DFT results

1. Si vacancy near the interface of SiO2 on 4H-SiC(11-20), 4H-SiC region, 6.8 Å from interface no. 2, 4 C in the site's first coordination shell: DFT (r2SCAN) (remark: one site in one model; the defect moves or rebonds away from this site; the same calculation in HSE06 missed its lab check) transition level above valence band of 4H-SiC (+2/+1) 0.94 eV, transition level above valence band of 4H-SiC (+1/0) 1.63 eV, transition level above valence band of 4H-SiC (0/-1) 1.23 eV